a Si dangling bond (backed by three C) near the interface of nitrided SiO2 on the polar faces of 4H-SiC, 0.7 Å into the 4H-SiC from interface 1, the Si face, (0001), of 4H-SiC against nitrided SiO2, total charge 0, reaction: Si• + H2 → Si-H + H | RPBE (remark: one path at one site in one model; the end was held apart, and is no minimum; the same calculation in HSE06 missed its lab check) | FS energy referenced to the separated reactants, neutral dangling bond and gas-phase H₂ 1.20 eV